* antifluorite Li2S (space group Fm-3m), neutral S vacancy, 48-atom cell: DFT (LDA) calculated widest gap near the Fermi level 1.853 eV, calculated gap between filled and empty levels 1.154 eV